First-principles data

crystal & symmetry & expt. & functional & result \\
\hline
ScInSe2 & R-3m & - & HSE06 & calculated direct gap E$_{g}$^dir 1.46 eV \\
monoclinic BiSr$_{4}$O$_{7}$ & P2$_{1}$ & - & HSE06 & calculated direct gap E$_{g}$^dir 2.40 eV \\
monoclinic TeSeO$_{4}$ & Cc & - & HSE06 & calculated direct gap E$_{g}$^dir 4.32 eV; calculated SOC-corrected band gap 4.03 eV \\
orthorhombic strontium zirconium selenide & Pnma & - & HSE06 & calculated direct gap E$_{g}$^dir 0.83 eV; calculated SOC-corrected band gap 0.78 eV \\
tetragonal HfBa$_{2}$S$_{4}$ & I4/mmm & - & HSE06 & calculated direct gap E$_{g}$^dir 1.78 eV; calculated SOC-corrected band gap 1.62 eV \\
monoclinic Ga$_{2}$Na$_{2}$S$_{3}$ & C2/m & - & HSE06 & calculated direct gap E$_{g}$^dir 2.93 eV; calculated SOC-corrected band gap 2.93 eV \\
orthorhombic GaOF & Pmn2$_{1}$ & - & HSE06 & calculated direct gap E$_{g}$^dir 4.15 eV; calculated SOC-corrected band gap 4.15 eV; theoretical density 5.50 g/cm^3; E$_{compound}$ − E$_{competing}$ phases 46 meV/atom \\
tetragonal lithium boron nitride & P4$_{2}$/mnm & - & HSE06 & calculated direct gap E$_{g}$^dir 5.23 eV \\
monoclinic Sn$_{2}$Li$_{2}$S$_{3}$ & C2/c & - & HSE06 & calculated direct gap E$_{g}$^dir 1.22 eV \\
weberite calcium pyroantimonate & - & band gap = 3.9 eV (weberite) & HSE06 & calculated direct gap E$_{g}$^dir 4.05 eV; calculated SOC-corrected band gap 3.76 eV \\
orthorhombic TaGaBa$_{4}$O$_{8}$ & Cmmm & - & HSE06 & calculated direct gap E$_{g}$^dir 4.84 eV \\
RbAgO & I4/mmm & - & HSE06 & calculated direct gap E$_{g}$^dir 2.85 eV \\
tetragonal GaCd$_{2}$CuTe$_{4}$ & I-4 & - & HSE06 & calculated direct gap E$_{g}$^dir 1.32 eV \\
rhombohedral Sr$_{3}$Sb$_{2}$Te$_{2}$S$_{4}$ & R-3m & - & HSE06 & calculated direct gap E$_{g}$^dir 1.39 eV; calculated SOC-corrected band gap 1.16 eV \\
monoclinic Cd$_{2}$MgTe$_{3}$ & Cc & - & r²SCANh & calculated direct gap E$_{g}$^dir 2.27 eV; theoretical density 5.06 g/cm^3; E$_{compound}$ − E$_{competing}$ phases 3 meV/atom \\
V4O5F7 & P1 & - & HSE06 & calculated direct gap E$_{g}$^dir 2.21 eV \\
HfTiO4 & P-421m & HfTiO4 (orthorhombic, Pbcn): optical gap = 3.42 eV (film, annealed, indirect allowed transition, XPS Hf:Ti 0.38:0.62, optical absorption) & HSE06 & calculated direct gap E$_{g}$^dir 4.08 eV; calculated SOC-corrected band gap 3.94 eV \\
orthorhombic SnGa$_{2}$MgN$_{4}$ & Pmn2$_{1}$ & - & HSE06 & calculated direct gap E$_{g}$^dir 2.57 eV \\
orthorhombic Pb$_{2}$SrCl$_{6}$ & Pnma & - & HSE06 & calculated direct gap E$_{g}$^dir 5.11 eV; calculated SOC-corrected band gap 4.34 eV \\
monoclinic Cu$_{2}$SiSe$_{3}$ & Cc & - & HSE06 & calculated direct gap E$_{g}$^dir 1.40 eV; calculated SOC-corrected band gap 1.36 eV \\
monoclinic USb$_{2}$O$_{6}$ & C2/m & - & r²SCAN+U+rVV10 & calculated direct gap E$_{g}$^dir 1.42 eV \\
cubic RhSbSe & P2$_{1}$3 & - & r2SCAN & calculated direct gap E$_{g}$^dir 1.21 eV \\
tetragonal Hf$_{3}$SiO$_{8}$ & I-42m & - & HSE06 & calculated direct gap E$_{g}$^dir 6.58 eV \\
PSSe2Tl & Immm & - & HSE06 & calculated direct gap E$_{g}$^dir 2.17 eV; calculated SOC-corrected band gap 2.14 eV; theoretical density 4.81 g/cm^3; E$_{compound}$ − E$_{competing}$ phases 4 meV/atom \\